Calculated properties

KAlF4 (Cm), no spin by r²SCAN → mass per unit volume 2.86 g cm⁻³, crystal binding energy relative to isolated atoms 4.96 eV atom⁻¹
orthorhombic ZnAs2 (Pna21, #33) by r²SCAN → formation energy -0.22 eV atom⁻¹ [lab value: ZnAs2 (P21/c): formation enthalpy -7.6 kcal/mol (298 K)]
Mg4AuHg (Pmc21) by r2SCAN, from the optical spectrum → intraband plasma frequency 5.95 eV
double perovskite Cs2InSbCl6 by HSE → calculated minimum direct band gap 0.74 eV